{"compound": "La5B2N4O2", "space_group": "P-1", "system": "S substituting for O, 1 in 4", "method": "r2SCAN+D3(BJ)", "energy of substitution [eV]": 1.99}
{"compound": "modified-fluorite RuO2", "system": "Au_Ru, 1 out of 16", "method": "DFT-HSE06", "energy of substitution [eV]": 4.32}